DFT results

According to DFT (PBE), the (010) surface of monoclinic HfO2 [P21/c] (7.8 Å film) has an ionization potential of 3.8 eV.